Q: What does r²SCAN give for BaGaSnH [P-3m1]?
A: The formation enthalpy is -0.61 eV/atom.

Q: What does r²SCAN give for Lu<sub>3</sub>In<sub>2</sub>Ga<sub>7</sub>O<sub>18</sub> [Cm]?
A: The formation enthalpy is -2.46 eV/atom.

Q: What does r²SCAN give for ordered Rb<sub>0.5</sub>K<sub>0.5</sub>H [R-3m]?
A: The formation enthalpy is -0.27 eV/atom.

Task: estimate the r²SCAN result for CeCoSi [P-62m].
Answer: formation enthalpy -0.54 eV/atom

Task: estimate the r²SCAN result for SrAgBi [P6<sub>3</sub>/mmc].
Answer: formation enthalpy -0.72 eV/atom

Q: What does r²SCAN+rVV10 give for ordered K<sub>0.5</sub>Na<sub>0.5</sub>BH<sub>4</sub> [P-4m2]?
A: The formation enthalpy is -0.39 eV/atom.

Experiment gives K2Se (Fm-3m) a formation enthalpy of -373 kJ/mol (CaF2 structure (C1), 298 K).
Task: estimate the r²SCAN+rVV10 result for antifluorite K<sub>2</sub>Se.
Answer: formation enthalpy -1.29 eV/atom

Task: estimate the r²SCAN result for Cs3OF [R-3].
Answer: formation enthalpy -1.78 eV/atom

Task: estimate the r²SCAN+rVV10 result for Na<sub>2</sub>AgVSe<sub>4</sub> [I-42m] (spin-restricted).
Answer: formation enthalpy -0.82 eV/atom

Task: estimate the HSE06 result for Sr<sub>2</sub>ZnTeO<sub>6</sub> [C2/m].
Answer: formation enthalpy -2.05 eV/atom

Task: estimate the r²SCAN result for Ba<sub>2</sub>CaF<sub>6</sub> [P-62m].
Answer: formation enthalpy -4.14 eV/atom

Task: estimate the r²SCAN+rVV10 result for Cs2AuN3 [P4/mmm].
Answer: formation enthalpy -0.25 eV/atom

In the lab, RbHS (R-3m) shows a formation enthalpy of -62.4 kcal/mol (298 K).
Q: What does r²SCAN give for RbHS [R3m]?
A: The formation enthalpy is -0.90 eV/atom.

Task: estimate the r²SCAN+rVV10 result for Li2SrSiTe4 [I-42m].
Answer: formation enthalpy -0.99 eV/atom

Task: estimate the HSE06 result for CuZn<sub>2</sub>GaTe<sub>4</sub> [I-4].
Answer: formation enthalpy -0.52 eV/atom

Task: estimate the r²SCAN+rVV10 result for KSrCeNbO6 [F-43m].
Answer: formation enthalpy -3.12 eV/atom

Q: What does r²SCAN give for HfNi<sub>4</sub>Sn [F-43m]?
A: The formation enthalpy is -0.36 eV/atom.

Task: estimate the r²SCAN result for Nb3Pt4Sn4 [Pmm2].
Answer: formation enthalpy -0.53 eV/atom

As measured, BaTiO3 (P4mm) has a formation enthalpy of -1659.8 kJ/mol (298 K).
Task: estimate the r²SCAN result for BaTiO<sub>3</sub> [I-43m].
Answer: formation enthalpy -3.40 eV/atom

Q: What does r²SCAN give for ReZn<sub>6</sub> [Fm-3m]?
A: The formation enthalpy is -0.10 eV/atom.

Task: estimate the r²SCAN result for SrPd [Cmcm].
Answer: formation enthalpy -0.61 eV/atom

When KTcO4 (I41/a) is measured, the formation enthalpy is -1035.1 kJ/mol (298 K).
Task: estimate the r²SCAN result for scheelite-type KTcO<sub>4</sub>.
Answer: formation enthalpy -1.85 eV/atom

Task: estimate the r²SCAN result for RbAg<sub>3</sub>Te<sub>2</sub> [C2/m].
Answer: formation enthalpy -0.47 eV/atom

Q: What does optB86b-vdW give for CaMg<sub>4</sub>Sb<sub>2</sub>Te<sub>2</sub> [P-3m1]?
A: The formation enthalpy is -0.78 eV/atom.